Calculated properties

r²SCAN run on Ni4PdSe8 (C2/m) finished: modulus of rigidity (G) = 25.9 GPa, Young's modulus (Y) = 67.7 GPa, Poisson's ratio ν = 0.30, crystal density = 6.59 g/cm3, bulk modulus = 49.7 GPa, Ranganathan–Ostoja-Starzewski anisotropy index = 1.4
HSE06 run on IrLa₄O₇ (C2/m, no. 12) finished: calculated VBM–CBM gap = 0.00 eV
r²SCAN run on Zn₂SeS (P4̄m2, no. 115) finished: mean net atomic charge of Zn from Bader analysis = 0.90 e, mean net atomic charge of Se from Bader analysis = -0.84 e, mean net atomic charge of S from Bader analysis = -0.96 e
r²SCAN+rVV10 run on Co3AuSb12 (R-3) finished: Js = 0.030 T, spin polarization P at the Fermi energy = 8 %
HSE06 run on NASICON-type Na₄Fe₂P₃O₁₂ finished: size of the largest magnetic moment inside any iron atomic sphere = 3.82 μ_B
r²SCAN+rVV10 run on Fr2CuBrCl6 (I4/mmm) finished: Cu–Cl nearest-neighbor distance = 2.19 angstrom, Br–Cl nearest-neighbor distance = 2.39 angstrom, Fr–Cl nearest-neighbor distance = 3.78 angstrom
r²SCAN run on GaAu₂MgCa (I4̄m2, no. 119) finished: CIELAB lightness = 90, color coordinate a* = -1, b* coordinate in CIELAB colour space = 17, CIE 1976 a,b chroma = 17
r²SCAN run on RuPaLi₂O₆ (R3̄, no. 148) finished: total magnetic moment per atom = 0.00 μB per atom
r²SCAN+rVV10 run on CaB₂O(OH)₆·2H₂O (P1̄, no. 2) finished: modulus of rigidity (G) = 27.7 GPa, Young's modulus (Y) = 70.3 GPa, Poisson's ratio ν = 0.27, crystal density = 2.11 g/cm3, bulk modulus = 50.0 GPa, Ranganathan–Ostoja-Starzewski anisotropy index = 0.40; vs experimental value: density = 2 g/cm³ (pentahydroborite)
r²SCAN+rVV10 run on UPa₂Na₂Se₆ (C2/m, no. 12) finished: average Bader volume of Na = 9.5 Å^3, average Bader volume of Pa = 21.8 Å^3, average Bader volume of U = 22.3 Å^3, average Bader volume of Se = 36.6 Å^3
r²SCAN run on InZnZr₃ (P2₁/m, no. 11) finished: mean net atomic charge of Zr from Bader analysis = 0.79 e, mean net atomic charge of Zn from Bader analysis = -1.07 e, mean net atomic charge of In from Bader analysis = -1.30 e
r²SCAN run on RbKOHCl (P2₁/m, no. 11) finished: mh* (∥ b) = 11 mₑ
r²SCAN+rVV10 run on C11H10O2 (P-1) finished: conduction-band effective mass at 2° to the b direction = 4.2 mₑ, me* at 12° from a = 30 mₑ
r²SCAN run on Re₃AmO₁₂ (P6₃/m, no. 176) finished: O 2p electron count per atom (filled states) = 4.7, DOS-weighted average of E − E_VBM over occupied O 2p states = -3.80 eV
r²SCAN run on GdLa₁₅O₂₄ (C2, no. 5) finished: out-of-plane hole effective mass (⊥ ab) = 6.0 mₑ, mh* (∥ b) = 6.5 mₑ, a-axis hole mass mh,a = 8.2 mₑ
r²SCAN run on CaGeSeO₆ (P312, no. 149) finished: B0 = 128 GPa